Sb$_6$STe$_8$, neutral vacant Sb site (site 3 of 3) in a sheet, 30-atom supercell by PBEsol -> work function 5.19 eV
NiCr$_4$ (Fmmm) by PBEsol -> mean density of states in a window of roughly ±0.2 eV centred on E$_F$ 0.872 states/eV per atom
Mn$_2$TiO$_6$ (P-31m) by MS-B86bl (remark: not the ground state) -> maximum site-projected spin moment 2.688 Bohr magnetons
VScO$_3$ (R-3), (11-20) facet, film 10.3 angstroms in thickness by AM05 (remark: doubtful: it includes the strain energy of another functional's geometry) -> surface formation energy 1.39 J m-2
Ta3Al, (010) film, about 10 Å thick (on the ordered crystal's own axes), with In for the outermost Al by HSE06 -> mean density of states in a window of roughly ±0.2 eV centred on E$_F$ 0.740 states/eV per atom
YLaSi$_2$O$_7$ (C2) by MACE-MPA-0 (machine-learned potential) (remark: doubtful: the cell and its end members may not have kept one structure) -> energy of mixing ΔE$_{mix}$ (reference states: Y$_2$Si$_2$O$_7$ and La$_2$Si$_2$O$_7$, both in space group C2/m) -1.226 meV/atom
ZrMoSi (Pnma), (010) surface, 3.5 Å film by r2SCAN -> work function 3.78 eV
ScRhIn5 (P4/mmm), neutral In-on-Sc antisite, 28-atom cell, from the pure elements by PBEsol -> defect formation energy 2.50 eV
CdLiRbS$_2$ (I-4m2), neutral Li antisite on the Cd site, 25-atom host supercell, chemical potentials taken from the elemental phases by WC (remark: doubtful: it includes the strain energy of another functional's geometry) -> defect formation energy 0.30 eV
Cd$_5$Zn$_3$SeTe$_7$ (Pmm2) by HSE06 -> optical transition energy (median) 5.179 eV
Nb$_2$Se, free-standing 2D crystal by PBEsol -> calculated energy separation between the highest filled and lowest empty states 0.000 eV
Ga$_2$AgAu$_2$Sc (P-3m1), (11-20) facet, film 8.9 angstroms in thickness by r2SCAN -> ⟨d$_{NN}$⟩ 2.674 Å, film thickness t from the outermost nuclear positions 6.959 Å, shortest interatomic distance d$_{min}$ 2.550 Å
Pt$_3$NbTi$_2$ (Imma), (001) facet, film 17.7 angstroms in thickness by r2SCAN -> work function 4.34 eV
Pd$_3$NiCo$_4$ (P-6m2) by EAM (force field) -> elastic stiffness constant C$_{44}$ 44.10 GPa, Γ-point frequency of the computational cell's topmost phonon branch 271.6 cm⁻¹, energy of mixing ΔE$_{mix}$ (reference states: CoNi and CoPd, both in space group P-6m2) 13.64 meV/atom, polycrystalline Poisson's ratio ν (Hill average) 0.359, longitudinal acoustic velocity (polycrystalline average) 4.849 km s⁻¹, transverse elastic wave velocity in the polycrystal 2.274 km s⁻¹
Ti$_5$SeS$_3$ (Cm) by PBEsol -> mean density of states in a window of roughly ±0.4 eV centred on E$_F$ 0.725 states/eV per atom, energy of mixing ΔE$_{mix}$ (reference states: Ti$_5$Se$_4$ and Ti$_5$S$_4$, both in space group I4/m) 1.717 meV/atom
NiPt$_5$ (Cmmm) by optB86b-vdW -> mean density of states in a window of roughly ±0.2 eV centred on E$_F$ 1.662 states/eV per atom, electron spin polarization in an energy window around E$_F$ -26.96 %, maximum site-projected spin moment 0.641 Bohr magnetons
Bi$_2$La$_3$Se (P-3m1), (10-10) facet, film 11.7 angstroms in thickness by r2SCAN -> mean density of states in a window of roughly ±0.2 eV centred on E$_F$ 0.699 states/eV per atom
Sc$_2$N, (001)-oriented slab, approximately 7 Å thick by PBEsol -> lattice parameter along the a axis 4.445 Å, ⟨d$_{NN}$⟩ 2.188 Å, separation of the outermost nuclei along the surface normal 4.904 Å
Pt3SnSeS7 (Cm), Au substituting for Pt (site 3 of 3), 8.33% Au by HISS (remark: doubtful: the step to a band edge, which was taken from another method's bands, may not hold here) -> calculated largest eigenvalue gap in the neighborhood of the Fermi level 0.930 eV, calculated energy separation between the highest filled and lowest empty states 0.930 eV
InTe (R-3m), free-standing 2D crystal, 1L by vdW-DF2 -> CBM effective mass 0.13 m_e
ScHfRuCo (F-43m), (110) surface, 4.4 Å film by r2SCAN -> work function 3.94 eV
A15 PtTi$_3$ by optPBE-vdW -> mean density of states in a window of roughly ±0.4 eV centred on E$_F$ 1.271 states/eV per atom
TaW2 (P63/mmc) by BLYP -> mean density of states in a window of roughly ±0.4 eV centred on E$_F$ 0.869 states/eV per atom
SrPtZn (P-6m2), Hg substituting for Zn, 1 in 8 by r2SCAN -> substitutional energy 0.31 eV